- o-hafnia (Pca2$_{1}$, orthorhombic), Ti$_{Hf}$-V$_{Hf}$ complex: HSE06 (remark: the host may rearrange around Ti_Hf–v_Hf(0); Ti_Hf–v_Hf can rearrange into a lower defect; v_Hf(0) can rearrange into a lower defect; the host may rearrange around v_Hf(0); v_Hf can rearrange into a lower defect) binding energy (positive if they attract) (between neutral defects) 0.51 eV
- monoclinic ZrO2 (P21/c), Ga on Zr's site next to Hf on Zr's site: PBE0 (remark: the host may rearrange around Ga_Zr–Hf_Zr(+1); the host may rearrange around Ga_Zr(+1)) binding energy (positive if they attract) (Ga_Zr(+1) + Hf_Zr(0) → Ga_Zr–Hf_Zr(+1)) -0.01 eV
- HZO (HfZrO$_{4}$) (Pc, monoclinic), Mg$_{Hf}$-W$_{Hf}$ complex, modeled as an ordered alloy: HSE06 (remark: some electrons of Mg_Hf–W_Hf(-6) may be the host's own; Mg_Hf–W_Hf(-6) may not be converged; some electrons of W_Hf(-6) may be the host's own; W_Hf(-6) may not be converged; the host may rearrange around W_Hf(-6)) binding energy (positive if they attract) (Fermi level at the conduction band's bottom) -0.96 eV
- beta-gallium(III) oxide (C2/m, monoclinic), Fe$_{Ga}$-Sn$_{Ga}$ complex: HSE06 binding energy (positive if they attract) (Fermi level at the host's own trapped hole's level) -0.38 eV, binding energy (positive if they attract) (Fermi level at mid-gap) 0.03 eV, binding energy (positive if they attract) (Fermi level at the conduction band's bottom) 0.46 eV, binding energy (positive if they attract) (between neutral defects) 0.85 eV